DD-RSH-CAM run on aluminium nitride, substitutional Li impurity at the Al site finished: zero phonon line (electron capture at charge -1) = 3.88 eV, relaxation energy (electron capture at charge -1) = 0.88 eV, mean phonon energy (electron capture at charge -1) = 77 meV, lower bound on the Huang Rhys factor (electron capture at charge -1) = 11.3, classical barrier to nonradiative capture (electron capture at charge -1) = 2.59 eV, emission peak if radiative (electron capture at charge -1) = 3.01 eV
LDA run on polar orthorhombic (Pca21) Hf0.5Zr0.5O2, (001) film at 0% biaxial strain, one quasi-random Hf16Zr16O64 cell (remark: not checked against measurements) finished: computed band gap = 4.05 eV
ωB97M-V//ωB97X-D3(BJ) run on gas-phase bond fission of Si(O)HBr yielding SiOBr + H (remark: not checked against measurements) finished: bond dissociation energy at 0 K = 3.46 eV
r2SCAN-D4//ωB97X-D3(BJ) run on electron-impact cracking of ZrHF gas to ZrF⁺ + H + 2e⁻ (remark: not checked against measurements) finished: thermochemical threshold energy at 0 K = 9.73 eV